Simulation summary

the (110) Ni7 Pd3 surface (C2/m) (10.4 Å slab) was studied in r2SCAN, where its ⟨d_NN⟩ equals 2.472 Å, its extent of the slab's atomic coordinates along the surface normal equals 9.481 Å and its minimum nearest-neighbour distance equals 2.411 Å.

Ag1 Bi2 Pd9 (P4/mmm) was studied in PBEsol, where its DOS near E_F (about ±0.4 eV) equals 0.649 states/eV per atom.

Within HSE06, the (010) Ag3 Au1 surface (C2/m) (5.7 Å slab) is found to have a calculated electronic band gap of 0.0 eV.

Within r2SCAN, Pb substituting for Al in Ni4Al (C2/m) (1 in 6) is found to have a ΔE_sub of 2.7 eV.

Within r2SCAN, the (11-20) Cl6 Nb1 Rb1 surface (R-3) (4.7 Å slab) is found to have a calculated lowest direct bandgap of 2.682 eV.

The (10-10) surface of La2Cu6P3 (P-62m) (6.2 Å film) was studied in r2SCAN+SOC, where its work function equals 2.7 eV.

Within PBEsol, ThPt2B2C (I4/mmm) is found to have a DOS near E_F (about ±0.2 eV) of 0.461 states/eV per atom.

Within r2SCAN+rVV10, a P_S center (site 5 of 5) in ordered Mg0.125Zn0.875S0.625Se0.375 (P3m1) (substitution level 1/15) (remark: doubtful: it includes the strain energy of another functional's geometry) is found to have a ΔE_sub of 3.0 eV.